Simulation summary

compound; case; functional; remark; harmonic vibrational frequency (64-site supercell, single k-point) [cm-1]
α-germanium; vacancy–fluorine complex (Va_Ge–F_i), at the measured lattice, charge -1, C1 but nearly Cs symmetry, local vibrational mode: the only one, mainly a stretch of Ge-F; RPBE; "the ground state's spin is unsure; another spin is lower in r2SCAN"; 503